{"formula": "tetragonal germanium disulfide", "sg": "I-42d, no. 122", "case": "uniaxially strained by +1.2% along [110]", "xc": "HSE", "calculated Eg^dir [eV]": 3.984, "strain energy per atom [meV per atom]": 0.247, "uniaxial stress σ (positive in tension) [GPa]": 0.299}
{"formula": "trigonal LiYSTe", "sg": "P3m1, no. 156", "xc": "GGA-PBEsol", "formation energy from the elements [eV per atom]": -1.57}